First-principles data

## orthorhombic La₂Cu₅Al₅ (space group Pmmm)
r²SCAN results
⟨V_Bader⟩(La): 21.6 Å^3
⟨V_Bader⟩(Cu): 18.4 Å^3
⟨V_Bader⟩(Al): 14.4 Å^3

## CaZnGa6 (space group P4/mmm)
r²SCAN results
⟨V_Bader⟩(Ca): 15.1 Å^3
⟨V_Bader⟩(Zn): 15.8 Å^3
⟨V_Bader⟩(Ga): 20.4 Å^3

## CsBiCuTe3 (space group P21/m)
r2SCAN+rVV10 results
⟨V_Bader⟩(Cs): 39.6 Å^3
⟨V_Bader⟩(Bi): 25.7 Å^3
⟨V_Bader⟩(Cu): 15.3 Å^3
⟨V_Bader⟩(Te): 43.9 Å^3

## cubic Nb₆NiIr (space group Pm3̄)
r²SCAN results
⟨V_Bader⟩(Nb): 15.6 Å^3
⟨V_Bader⟩(Ni): 16.7 Å^3
⟨V_Bader⟩(Ir): 23.3 Å^3

## triclinic Na₂InVBr₆ (space group P1)
r2SCAN+U+rVV10 results
⟨V_Bader⟩(Na): 9.6 Å^3
⟨V_Bader⟩(In): 29.6 Å^3
⟨V_Bader⟩(V): 10.6 Å^3
⟨V_Bader⟩(Br): 38.8 Å^3

## cubic Ba₄Zn₆F₁₉ (space group I23)
r²SCAN results
⟨V_Bader⟩(Ba): 23.9 Å^3
⟨V_Bader⟩(Zn): 9.1 Å^3
⟨V_Bader⟩(F): 14.3 Å^3

## Sc6BS5 (space group C2/m)
r²SCAN results
⟨V_Bader⟩(Sc): 10.6 Å^3
⟨V_Bader⟩(B): 21.4 Å^3
⟨V_Bader⟩(S): 24.7 Å^3

## trigonal Ag₄Ga₂Al₃ (space group P3m1)
r²SCAN results
⟨V_Bader⟩(Ag): 19.0 Å^3
⟨V_Bader⟩(Ga): 18.3 Å^3
⟨V_Bader⟩(Al): 13.3 Å^3

## tetragonal La₂ScPt₄Sn₃ (space group P4̄m2)
r²SCAN results
⟨V_Bader⟩(La): 23.2 Å^3
⟨V_Bader⟩(Sc): 11.8 Å^3
⟨V_Bader⟩(Pt): 27.0 Å^3
⟨V_Bader⟩(Sn): 20.5 Å^3

## h-ZrRuP (space group P6̄2m)
r²SCAN results
⟨V_Bader⟩(Zr): 12.8 Å^3
⟨V_Bader⟩(Ru): 16.5 Å^3
⟨V_Bader⟩(P): 16.4 Å^3

## trigonal SrCaAu₂Sb₂ (space group P3̄m1)
r2SCAN+rVV10 results
⟨V_Bader⟩(Sr): 19.7 Å^3
⟨V_Bader⟩(Ca): 14.3 Å^3
⟨V_Bader⟩(Au): 29.3 Å^3
⟨V_Bader⟩(Sb): 32.7 Å^3

## SmTiGe (space group I4/mmm)
r²SCAN results
⟨V_Bader⟩(Sm): 21.4 Å^3
⟨V_Bader⟩(Ti): 15.1 Å^3
⟨V_Bader⟩(Ge): 29.7 Å^3

## monoclinic BaRhAl₁₁ (space group C2/m)
r²SCAN results
⟨V_Bader⟩(Ba): 24.2 Å^3
⟨V_Bader⟩(Rh): 30.4 Å^3
⟨V_Bader⟩(Al): 16.2 Å^3

## rhombohedral MgGa₂O₄ (space group R3m)
r²SCAN results
⟨V_Bader⟩(Mg): 4.7 Å^3
⟨V_Bader⟩(Ga): 7.5 Å^3
⟨V_Bader⟩(O): 13.0 Å^3

## triclinic C₁₄H₂₄CuN₂O₁₀S₄ (space group P1̄)
r2SCAN+rVV10 results
⟨V_Bader⟩(N): 12.4 Å^3
⟨V_Bader⟩(H): 5.3 Å^3
⟨V_Bader⟩(Cu): 9.6 Å^3
⟨V_Bader⟩(C): 10.4 Å^3
⟨V_Bader⟩(O): 17.3 Å^3
⟨V_Bader⟩(S): 10.5 Å^3

## hexagonal HfZrPd₆ (space group P6₃/mmc)
r²SCAN results
⟨V_Bader⟩(Hf): 12.6 Å^3
⟨V_Bader⟩(Zr): 12.4 Å^3
⟨V_Bader⟩(Pd): 17.0 Å^3

## monoclinic BeP₂O₆ (space group P2₁/c)
r²SCAN results
⟨V_Bader⟩(Be): 1.4 Å^3
⟨V_Bader⟩(P): 2.8 Å^3
⟨V_Bader⟩(O): 16.2 Å^3

## orthorhombic CrCo₃ (space group Pmmn)
r²SCAN results
⟨V_Bader⟩(Cr): 9.9 Å^3
⟨V_Bader⟩(Co): 11.5 Å^3

## rhombohedral CaYTe₂ (space group R3̄m)
r2SCAN+rVV10 results
⟨V_Bader⟩(Ca): 14.5 Å^3
⟨V_Bader⟩(Y): 17.4 Å^3
⟨V_Bader⟩(Te): 44.2 Å^3

## tetragonal KLiSe₂ (space group I4̄2d)
r2SCAN+rVV10 results
⟨V_Bader⟩(K): 23.8 Å^3
⟨V_Bader⟩(Li): 3.7 Å^3
⟨V_Bader⟩(Se): 42.3 Å^3

## SrPdGe2Si (space group I4mm)
r²SCAN results
⟨V_Bader⟩(Sr): 18.1 Å^3
⟨V_Bader⟩(Pd): 21.8 Å^3
⟨V_Bader⟩(Ge): 19.9 Å^3
⟨V_Bader⟩(Si): 19.8 Å^3

## monoclinic Pd₄Cu₅Au₂ (space group C2/m)
r²SCAN results
⟨V_Bader⟩(Pd): 15.5 Å^3
⟨V_Bader⟩(Cu): 11.2 Å^3
⟨V_Bader⟩(Au): 17.7 Å^3

## triclinic Cr₄Al₁₁ (space group P1̄)
r²SCAN results
⟨V_Bader⟩(Cr): 17.8 Å^3
⟨V_Bader⟩(Al): 13.7 Å^3

## Sc6PtGe2Se3 (space group C2/m)
r²SCAN results
⟨V_Bader⟩(Sc): 11.3 Å^3
⟨V_Bader⟩(Pt): 31.4 Å^3
⟨V_Bader⟩(Ge): 30.3 Å^3
⟨V_Bader⟩(Se): 29.8 Å^3

## orthorhombic YSc₃ (space group Imm2)
r²SCAN results
⟨V_Bader⟩(Y): 26.1 Å^3
⟨V_Bader⟩(Sc): 25.9 Å^3

## cubic CdPo (space group F4̄3m)
r2SCAN+rVV10 results
⟨V_Bader⟩(Cd): 26.8 Å^3
⟨V_Bader⟩(Po): 48.6 Å^3

## monoclinic RhIr (space group C2/m)
r²SCAN results
⟨V_Bader⟩(Rh): 13.2 Å^3
⟨V_Bader⟩(Ir): 14.8 Å^3

## BaZnGa2Sn (space group Imm2)
r²SCAN results
⟨V_Bader⟩(Ba): 26.9 Å^3
⟨V_Bader⟩(Zn): 19.5 Å^3
⟨V_Bader⟩(Ga): 22.9 Å^3
⟨V_Bader⟩(Sn): 28.1 Å^3

## orthorhombic Mg₁₁Ni₄In₉ (space group Cmmm)
r²SCAN results
⟨V_Bader⟩(Mg): 7.2 Å^3
⟨V_Bader⟩(Ni): 25.5 Å^3
⟨V_Bader⟩(In): 33.2 Å^3

## trigonal PbPmInBr₆ (space group P3̄1c)
r2SCAN+rVV10 results
⟨V_Bader⟩(Pb): 25.3 Å^3
⟨V_Bader⟩(Pm): 19.0 Å^3
⟨V_Bader⟩(In): 31.8 Å^3
⟨V_Bader⟩(Br): 42.0 Å^3

## C8H11Cl2O2PPd (space group P-1)
r2SCAN+rVV10 results
⟨V_Bader⟩(Pd): 20.1 Å^3
⟨V_Bader⟩(H): 6.4 Å^3
⟨V_Bader⟩(C): 11.1 Å^3
⟨V_Bader⟩(P): 7.1 Å^3
⟨V_Bader⟩(O): 14.4 Å^3
⟨V_Bader⟩(Cl): 30.7 Å^3

## monoclinic Cs₂Si₂Se₅ (space group C2/c)
r2SCAN+rVV10 results
⟨V_Bader⟩(Cs): 39.5 Å^3
⟨V_Bader⟩(Si): 8.3 Å^3
⟨V_Bader⟩(Se): 41.5 Å^3